DFT results

At the HSE06 level, KScSiSe2S2 (P21) shows a formation energy of -1.36 eV atom⁻¹.